Compound & Space group & Case & Functional & Remark & Energy of substitution [eV] \\
\hline
SrPtAs & I4_1md & Y replacing Sr, sublattice concentration 1/10 & PBEsol & - & -0.55 \\
Sc2RuZn4 & P4/nmm & Zr substituting for Sc (10-fold site), 1 in 8 & r2SCAN+SOC & - & 0.31 \\
MgLaAg2 & P6_3/mmc & In replacing Ag, sublattice concentration 1/16 & r²SCAN & - & -0.45 \\
Ge9Si & I-4 & P substituting for Si, 1 in 4 & r²SCAN & doubtful & 0.40 \\
PdTeI & P42/mmc & S substituting for Te, 1 in 8 & PBEsol & - & 0.28 \\
CrPd6Zn & Pmmm & Ni replacing Pd (next to 2 Cr, 8 Pd and 2 Zn), sublattice concentration 1/24 & PBEsol & - & 0.32 \\
Si2Te2I & P-1 & Ge substituting for Si (next to 1 Si and 3 Te), 1 in 12 & r2SCAN+D3(BJ) & - & 0.16 \\
15R-SiC & R3m & Re substituting for Si (site 4 of 5), 1 in 35 & PBEsol & - & 4.96 \\
Cs2PdSeTe & Cm & Bi replacing Te, sublattice concentration 1/7 & vdW-DF2 & doubtful: it includes the strain energy of another functional's geometry & 1.46 \\
CdSnPSb & P1 & Pb substituting for Sn, 1 in 10 & PET-OMat-S (machine-learned potential) & - & 0.58 \\
ilmenite NiTiO3 & R-3 & Cd replacing Ni, sublattice concentration 1/8 & PBEsol & not the ground state & -0.53 \\
La8As4PSe3 & R-3m & K replacing La (next to 3 As and 3 Se), sublattice concentration 1/16 & r²SCAN & - & 1.77 \\
KLa2TaO6 & C2/m & Cl replacing O (site 1 of 4), sublattice concentration 1/24 & PBEsol & - & 4.08 \\
Ba2CaSnSe4 & P2/m & Ag substituting for Sn, 1 in 4 & PBEsol & doubtful & 1.63 \\
CdSn5Te6 & C2/m & Bi replacing Sn (site 1 of 3), sublattice concentration 1/15 & HSE06 & doubtful: it includes the strain energy of another functional's geometry & 0.51 \\
ScFe6Ga6 & C2/m & Al replacing Ga (site 2 of 3), sublattice concentration 1/12 & r²SCAN & - & -0.21 \\
BaCa3Pd & Pm-3m & Ni substituting for Pd, 1 in 8 & r²SCAN & - & 1.57 \\
α′-Ag3In & Pm-3m & Bi substituting for Ag, 1 in 24 & LDA & doubtful: it includes the strain energy of another functional's geometry & 1.07 \\
TiMo3Se2Te6 & P3m1 & Cl replacing Te (site 1 of 6), sublattice concentration 1/18 & PET-OMat-S (machine-learned potential) & doubtful: it includes the strain energy of another functional's geometry & -0.24 \\
Al3B3P4As2 & Cm & Ni replacing Al (site 1 of 3), sublattice concentration 1/6 & r²SCAN & - & 0.71 \\
Ag3PS4 & Pmn2_1 & Bi replacing S (site 2 of 3), sublattice concentration 1/16 & PBEsol & - & 1.89 \\
Rb2SeF4Br2 & I4/mmm & Ba replacing Rb, sublattice concentration 1/8 & PBEsol & - & -2.15 \\
Zr5Te6 & P-3m1 & Fe substituting for Zr (site 1 of 4), 1 in 15 & PET-OMat-S (machine-learned potential) & - & 2.99 \\
SrB4O7 & Pmn21 & H substituting for O (site 3 of 4), 1 in 28 & SevenNet-0 (machine-learned potential) & - & 5.13 \\